Simulation summary

| Compound | Functional | γ_int [J/m2] |
|---|---|---|
| YSn3/BAs(001) | r2SCAN | -0.04 |
| La/CdZnTe2(110) | r2SCAN | -3.42 |
| Ti3Pd5 on BP(001) | r2SCAN | 0.37 |
| Mo5Si3 on Si(111), with segregated N | r2SCAN | 1.06 |
| Nb4N5 on BP(110) | r2SCAN | 2.21 |
| NbO/6H-SiC(000-1) | r2SCAN | -1.00 |
| Ti2AlC on 6H-SiC(000-1) | r2SCAN | -1.02 |
| Sc3CoC4/SiGe(110) | r2SCAN | 0.33 |
| Pd2As on 3C-SiC(001) | r2SCAN | 0.82 |
| LaSn3 on InAlAs2(001) | r2SCAN | 0.14 |
| ScPt3/3C-SiC(001) | r2SCAN | 1.20 |
| TiNi/AlGaN2(000-1) | r2SCAN | -0.64 |
| Mo2C/GaN(000-1) | r2SCAN | 0.92 |
| Ni4B3 on AlGaAs2(110) | r2SCAN | 1.22 |
| PdSi on Si(001), with segregated Er | r2SCAN | 0.58 |
| AuIn2/Ga2AsP(110) | r2SCAN | 0.80 |
| HfSi/Si(001), with Ge segregated at the interface | r2SCAN | 1.81 |
| WSi2/Si(001), with Ge segregated at the interface | r2SCAN | 1.70 |
| CoSi2/Si(001), with Sr segregated at the interface | r2SCAN | 0.98 |
| CoAl/H-terminated diamond(110) | r2SCAN | 1.30 |
| Ni2Ge/GaAs(110) | r2SCAN | 1.03 |
| ScZn12/GaP(110) | r2SCAN | 0.70 |
| Sr on AlN(000-1) | r2SCAN | 1.24 |
| LaS on Si(110) | r2SCAN | 1.05 |